Crystal & Space group & Case & Method & Theoretical VBM–CBM gap [eV] \\
\hline
Ni8N & Fm-3m & (111) surface, 12.3 Å film & DFT-HSE06 & 0.00 \\
HfNb2Sb & Cmcm & (001) surface, 5.3 Å film & DFT-HSE06 & 0.00 \\